{"compound": "CuAuSn", "space_group": "I4/mmm", "system": "(001) surface, 19.2 Å film", "method": "PET-OMat-S (machine-learned potential)", "surface energy γ [J/m²]": 0.6}
{"compound": "corundum-type Ti₂O₃ (0001) surface", "system": "4.6 Å film", "method": "DFT-PBE", "remark": "doubtful: it includes the strain energy of another functional's geometry", "surface energy γ [J/m²]": 1.2}
{"compound": "AuAlC2N4", "space_group": "C2/m", "system": "(010) surface, 4.8 Å film", "method": "DFT-PBE", "surface energy γ [J/m²]": 0.2}
{"compound": "SnPbTe₂ (110) surface", "space_group": "P4/mmm", "system": "12.7 Å film", "method": "LAK", "remark": "doubtful: it includes the strain energy of another functional's geometry", "surface energy γ [J/m²]": 0.1}
{"compound": "akimotoite (MgSiO3)", "space_group": "R-3", "system": "(11-20) surface, 9.4 Å film", "method": "optB88-vdW", "remark": "doubtful: it includes the strain energy of another functional's geometry", "surface energy γ [J/m²]": 1.7}
{"compound": "Mo₂W (001) surface", "space_group": "Fmmm", "system": "19.9 Å film", "method": "EAM (force field)", "surface energy γ [J/m²]": 2.1}
{"compound": "Fe₂KAs₂ (101) surface", "space_group": "I4/mmm", "system": "3.6 Å film", "method": "SevenNet-l3i5 (machine-learned potential)", "surface energy γ [J/m²]": 1.0}
{"compound": "α-NaFeO2-type BiKS₂ (101̄0) surface", "system": "7.2 Å film", "method": "DFT-PBEsol", "remark": "doubtful: it includes the strain energy of another functional's geometry", "surface energy γ [J/m²]": 0.6}
{"compound": "zinc-blende InP", "space_group": "F-43m", "system": "(110) surface, 10.5 Å film", "experimental value": "surface energy 0.86 J/m² ((110) face, fracture surface energy)", "method": "DFT-PBEsol", "remark": "doubtful: it includes the strain energy of another functional's geometry", "surface energy γ [J/m²]": 0.7}
{"compound": "W₂Ta (001) surface", "space_group": "Fmmm", "system": "13.5 Å film", "method": "DFT-PBEsol", "surface energy γ [J/m²]": 3.5}
{"compound": "wurtzite ZnO", "space_group": "P63mc", "system": "(10-10) surface, 8.5 Å film", "method": "DFT-PBE", "surface energy γ [J/m²]": 0.8}
{"compound": "Mn", "space_group": "Fm-3m", "system": "(111) surface, 14.0 Å film", "method": "DFT-PBEsol", "remark": "doubtful", "surface energy γ [J/m²]": 2.9}